Calculated properties

Formula	Space group	System	Method	Remark	Result
Ag2InGaTe4	I-42m	(100) surface, 9.4 Å film	r2SCAN+D3(BJ)-ATM	doubtful: it includes the strain energy of another functional's geometry	E_surf 0.6 J m⁻²
FeGa3	P42/mnm	Pt substituting for Ga (3-fold site), 8.33% Pt	SCAN	doubtful: the moment doesn't fit the electron count, so bands are partly filled on this k-mesh	net spin magnetic moment per cell 4.258 μB; maximum local spin moment 1.390 μB
LiAg2SbSe4	I-4	-	PBEsol0	-	theoretical HOMO-LUMO energy gap ΔEHL 1.777 eV
MgMn2F6	R-3	-	r2SCAN meta-GGA	-	average volume per atom 15 A^3/atom
Ca2Pd2Ge	C2/c	(010) surface, 11.2 Å slab	rev-vdW-DF2	-	vacuum work function 3.3 eV
K3InP2	Ibam	Ga substituting for In, 25% Ga	HSE06 hybrid DFT	-	unit-cell parameter a 7.725 angstrom; lattice parameter b 14.33 angstrom; lattice parameter c 6.776 angstrom; average distance from the impurity site to the 4 nearest atoms 2.488 angstrom; lattice volume change on a per-atom basis -1.686 %
PdIn	Pm-3m	Sc_In, 1 in every 16 substituted	BEEF-vdW	-	electronic density of states near the Fermi level (within about 0.4 eV) 0.407 states/eV per atom
ordered Hf2Ge0.5Si0.5	P4/mcc	(101) surface, 6.1 Å slab	GGA-PBEsol	-	E_surf 2.3 J m⁻²
SrZnSn	P63/mmc	Al substituting for Zn, 1 in 8	DFT-LDA	-	electronic density of states near the Fermi level (within about 0.4 eV) 0.362 states/eV per atom
BaMgPF	P4/nmm	(101) surface, 7.8 Å slab	HLE17	-	E_vac − E_VBM 5.2 eV
ordered Cd0.25Zn0.75Se	P-4m2	Sb_Zn (site 1 of 2), 4.17% Sb substitution	r2SCANh	-	maximum local spin moment 0.014 μB
HfTiMoCo	F-43m	-	GGA-PBEsol	-	lowest q = 0 optical phonon frequency ν_opt (minus sign if imaginary) 179.0 cm-1
La3Zn8In3	C2/m	O_i[0], 28-atom simulation cell	HSE06 hybrid DFT	-	electronic density of states near the Fermi level (within about 0.4 eV) 0.361 states/eV per atom
Cs4RhO4	C2/m	(010) surface, 9.9 Å slab	r2SCAN meta-GGA	-	electron affinity 2.8 eV
Y2NiSi2	C2/m	(001) surface, 8.8 Å slab	GGA-PBEsol	-	theoretical E_gap 0.0 eV
SrMg5In6	-	(010)-cut slab, film thickness ca. 7 Å, Miller indices {110} referred to the underlying tetragonal lattice	GGA-PBEsol	-	unit-cell parameter a 4.709 angstrom; lattice parameter b 8.628 angstrom; mean nearest-neighbour distance 3.132 angstrom; distance between the outermost atomic planes 5.017 angstrom
Ba2Pt6GeAs	R-3m	-	MACE-MPA-0 (machine-learned potential)	-	formation energy per atom -0.7 eV atom⁻¹
hexagonal GaTe	P63/mmc	Mn_Te, 1 in every 16 substituted	r2SCAN+D3(BJ)	-	net spin magnetic moment per cell 3.049 μB; maximum local spin moment 4.012 μB
SrBi2O6	P63/mcm	Li_i[0], vs. pure elements, 36 atoms/cell	GGA-PBEsol	-	defect formation energy -2.6 eV
ordered CdS0.2Se0.8	I-4	(100) surface, 19.1 Å slab	vdW-DF2	-	theoretical E_gap 0.4 eV
CaScTaIr2	I-4m2	(100) surface, 6.5 Å slab	HSE06 hybrid DFT	doubtful: it includes the strain energy of another functional's geometry	E_surf 1.7 J m⁻²
WAl12	Im-3	Ti_Al, 2.08% Ti substitution	r2SCAN+SOC	-	electronic density of states near the Fermi level (within about 0.4 eV) 0.341 states/eV per atom
TaNi3	P63/mmc	Ta_Ni[0], 24-atom simulation cell	HSE06 hybrid DFT	-	electronic density of states near the Fermi level (within about 0.4 eV) 0.352 states/eV per atom
Ti2GaC	R-3m	Ti_Ga[0], 28-atom simulation cell	HSE06 hybrid DFT	-	electronic density of states near the Fermi level (within about 0.4 eV) 0.416 states/eV per atom